r²SCAN+rVV10 predicts that barium tin oxide (Ba₅Sn₆O₁₅) in No. 164 has a shear modulus of 32 GPa and a Young's modulus of 85 GPa.
r2SCAN meta-GGA gives barium aluminum tantalum oxide (Ba₂AlTaO₆) in No. 225 a shear modulus of 105 GPa and a Young's modulus of 264 GPa.
r2SCAN meta-GGA gives the Li-Os-Ir compound Li₆Os₈Ir₇ in No. 164 a shear modulus of 97 GPa and a Young's modulus of 252 GPa.
DFT (PBEsol) predicts that Ca3GeCl3 in Pm-3m has a shear modulus of 20 GPa and a Young's modulus of 50 GPa.
r2SCAN meta-GGA predicts that cadmium aluminum sulfide (CdAl₂S₄) in No. 63 has a shear modulus of 14 GPa and a Young's modulus of 37 GPa.
r2SCAN meta-GGA predicts that LaPd2Hg3 in P6/mmm has a shear modulus of 22 GPa and a Young's modulus of 61 GPa.
r²SCAN+rVV10 gives Al₃AsSe₃ in No. 160 a shear modulus of 34 GPa and a Young's modulus of 84 GPa.
r2SCAN meta-GGA gives ScZr₂B₄C in No. 194 a shear modulus of 204 GPa and a Young's modulus of 465 GPa.